Calculated properties

compound & space group & method & remark & magnetic moment [μB/atom] \\
\hline
La2NbO4 & Cm & r²SCAN & the magnetic order is undecided & 0.02 \\
AlGaNiS4 & P4_122, #91 & r2SCAN+rVV10 & - & 0.00 \\
Hf4Ir3Cu & Pm & r²SCAN & - & 0.00 \\
MnN2H4 & I-42d, #122 & r2SCAN+rVV10 & - & 0.00 \\
FeW & Cmmm, #65 & r²SCAN & - & 0.00 \\
CoY4Si2 & P2_1, #4 & r²SCAN & - & 0.00 \\
AlGe & P-3m1, #164 & r²SCAN & - & 0.00 \\
CsSiNH4F14 & P1, #1 & r²SCAN & - & 0.00 \\
Fe2CrV3 & P-3m1, #164 & r²SCAN & - & 0.22 \\
Co3Bi4IO14 & Cm, #8 & r2SCAN+U & - & 0.09 \\
OsSe6 & P2_1, #4 & r2SCAN+rVV10 & - & 0.00 \\
VSbP & Pmm2, #25 & r2SCAN+rVV10 & the magnetic order is undecided & 0.02 \\
Sn2GaSb & P-42_1m, #113 & r2SCAN+rVV10 & - & 0.00 \\
PbSr3Se4 & Pm-3m, #221 & r2SCAN+rVV10 & - & 0.00 \\
Ru2ScSmSi2 & P4/nmm, #129 & r²SCAN & 4f moments left out & 0.00 \\
InCd2LiTe4 & I-42m, #121 & HSE & - & 0.00 \\
VPbCsSe4 & P2_12_12_1, #19 & r2SCAN+rVV10 & - & 0.00 \\
Fe32AsSe8S23 & Cm, #8 & r²SCAN & - & 0.00 \\
YbSiBr6 & P-31m, #162 & r2SCAN+rVV10 & the magnetic order is undecided & 0.00 \\
V2AgO5 & Pmmn, #59 & r2SCAN+U & - & 0.00 \\
BiSbS & P3m1, #156 & r2SCAN+rVV10 & - & 0.00 \\
RhCo3Si2 & R-3m, #166 & r²SCAN & the magnetic order is undecided & 0.61 \\
IrCo3 & P6_3/mmc, #194 & r²SCAN & - & 1.62 \\
Ti3S & Cmcm, #63 & r²SCAN & - & 0.00 \\